detailed balance with unit sticking on optB88-vdW//rev-vdW-DF2 gives NH$_{3}$ adsorbed on Al-terminated D023-ZrAl$_{3}$(110) (remark: the same calculation in rev-vdW-DF2 missed its lab check on binding energies) a log10 of the desorption rate constant in s⁻¹ at 200 °C of 6.1, a log10 of the desorption rate constant in s⁻¹ at 300 °C of 7.6 and a log10 of the desorption rate constant in s⁻¹ at 400 °C of 8.6. detailed balance with unit sticking on r2SCAN+rVV10//rev-vdW-DF2 gives Al(C2H5)Cl2 adsorbed on Al-terminated Ni2Al3(10-11) (remark: the same calculation in rev-vdW-DF2 missed its lab check on binding energies) a log10 of the desorption rate constant in s⁻¹ at 200 °C of -8.5, a log10 of the desorption rate constant in s⁻¹ at 300 °C of -4.0 and a log10 of the desorption rate constant in s⁻¹ at 400 °C of -0.9. detailed balance with unit sticking on r2SCAN+rVV10//rev-vdW-DF2 predicts that iPr-dad adsorbed on Al-terminated NiAl(100) (iPr-dad: 1,4-diisopropyl-1,4-diazabutadiene) (remark: the same calculation in rev-vdW-DF2 missed its lab check on binding energies) has a log10 of the desorption rate constant in s⁻¹ at 200 °C of -27.5, a log10 of the desorption rate constant in s⁻¹ at 300 °C of -19.2 and a log10 of the desorption rate constant in s⁻¹ at 400 °C of -13.4. detailed balance with unit sticking on r2SCAN+rVV10//rev-vdW-DF2 predicts that AlH2(N(CH3)2) adsorbed on Al/Cu-terminated θ-CuAl2(101) (remark: the same calculation in rev-vdW-DF2 missed its lab check on binding energies) has a log10 of the desorption rate constant in s⁻¹ at 200 °C of -6.8, a log10 of the desorption rate constant in s⁻¹ at 300 °C of -2.5 and a log10 of the desorption rate constant in s⁻¹ at 400 °C of 0.4.